PtSi in Pnma, orthorhombic, aluminum atom occupying a platinum lattice site | PBEsol + defect scattering theory (remark: not checked against measurements; the crystal distorts easily, so it may depend on the cell) | direction-averaged residual resistivity per atomic percent in the dilute limit: 34.8 μΩ cm per at.% | Δρ0,a/c in the dilute limit: 32.0 μΩ cm per at.% | residual resistivity increase per at.% of defects along [010], dilute limit: 26.6 μΩ cm per at.% | residual resistivity increase per at.% of defects along [001], dilute limit: 45.9 μΩ cm per at.%
the reaction Mo(CO)4* → Mo(CO)3* + CO* on Si-terminated Mo3Si(110) | r²SCAN+rVV10//rev-vdW-DF2 (remark: this method puts whole depositions too far uphill) | reaction energy relative to isolated adsorbed species, without coadsorbate interactions: -0.82 eV
monoclinic Ga2O3, pair made of a germanium atom occupying a gallium lattice site and a gallium-site vacancy, charge 0, spin 1, on the Ga site with 4 O at a mean 1.84 Å and the Ga site with 4 O at a mean 1.84 Å, about C2h symmetry, nucleus: Ga with 4 O at 1.83 to 1.88 Å, 3.25 Å from the atom with the most spin, mean of 4 alike | HSE06 (remark: the isotropic part lacks core polarization) | smallest-magnitude principal value of the ⁶⁹Ga hyperfine tensor: -1.15 MHz | ⁶⁹Ga principal hyperfine coupling constant (second largest in magnitude): -1.72 MHz | largest-magnitude principal value of the ⁶⁹Ga hyperfine tensor: -1.79 MHz
tetragonal (P42/nmc) ZrO2 with La on 3.12% of the cation sites, Ga on 3.12% of the cation sites and compensating vacancies on 1.56% of the O sites, stress-free, one quasi-random Zr30LaGaO63 cell | HSE06 on r²SCAN+rVV10 geometries (remark: not checked against measurements) | calculated band gap Eg (counting any defect levels): 5.57 eV
short-circuited capacitor of tetragonal P4mm KNbO3(001) with Ru-terminated RuAl(001) electrodes, KO-terminated film of 17 cation planes, RuAl electrodes (CsCl structure) coherently strained to the film, sharp interfaces, monodomain | r²SCAN+rVV10 (remark: not checked against measurements; the electrode is strained by up to 5.8%) | out-of-plane strain ε33 at the film's midplane (reference: bulk at the same in-plane lattice): -0.4 %
amorphous Y2O3 network, one H2O molecule, guest in the most stable position of one cell, its centre 2.17 Å from the nearest atom of the empty glass, nearest guest–host pair H–O at 1.32 Å | PBE0-D3(BJ) on r²SCAN+rVV10 geometries (remark: not checked against measurements; a learned potential made the glass; for the intact gas, which may also react with the glass) | solution energy (relative to the free gas, negative if bound): 0.37 eV
HCOOH adsorbed on Mo(110) precovered with 8.9 Cl per nm², 1.12 nm² cell | rev-vdW-DF2 (remark: this method missed its lab check on clean surfaces) | ΔE_ads (negative for stable adsorption): -0.24 eV
AlOF in amorphous form, reaction Al* + 3 F* + 3 Sn(acac)2(g) → Al vacancy + Al(acac)3(g) + 3 SnF(acac)(g) at a top Al atom (originally bonded to 4 F and 2 O), surface: rebuilt, cell area: 1.39 nm² | HSE06-D3(BJ)//r²SCAN+rVV10 (remark: r2SCAN+rVV10 missed its lab check on which materials etch; one site of one small amorphous model) | ΔE_rxn per atom removed (overall reaction): 3.42 eV
Ru(0001) at a terrace loading of 4.0 F/nm², etch step *RuO + *F → RuOF(g) (the Ru is an adatom, and takes F from the terrace), cell area 1.01 nm² | r²SCAN+rVV10 (remark: a structure isn't fully relaxed) | Ru-F separation at the saddle point (bond formed in the reaction): 2.75 Å | Ru–F separation at the saddle point (shortest of 3 bonds broken in the reaction): 2.05 Å | Ru–F separation at the saddle point (longest of 3 bonds broken in the reaction): 3.06 Å | lower bound on the imaginary frequency of the first-order saddle point: 157 cm^-1
single K atom on a suspended 1T-PtSe2 monolayer containing a single Pt vacancy, at the site where it settles coming from above | r²SCAN+rVV10 (remark: this method missed its lab check) | out-of-plane position relative to the sheet center plane: 3.59 Å
amorphous GaZnO_x (Ga/Zn = 1/5), Zn atom (bonded to 4 O; 3.66 Å from the defect) at an O vacancy holding two H (charge 0; as two H on metals; the missing O was bonded to 4 Zn; nearest metals Zn at 1.7 Å, Zn at 1.8 Å, Zn at 2.8 Å, Zn at 2.9 Å and Zn at 3.7 Å) | HSE06 on r²SCAN geometries (remark: such values missed their lab check; a learned potential made the glass) | ⁶⁷Zn NQCC (C_Q): -16.8 MHz
low-density amorphous InGaZnO4 (5.53 g/cm³), O atom (bonded to 1 In, 1 Ga and 1 Zn; 3.92 Å from the defect) at interstitial H (charge -1; as H on metal; nearest metals Ga at 1.6 Å, Zn at 2.0 Å, Ga at 2.6 Å, Zn at 3.1 Å and In at 3.2 Å) | LAK on r²SCAN geometries (remark: such values missed their lab check; a learned potential made the glass; usually not the lowest form at this charge) | ¹⁷O C_Q: 4.63 MHz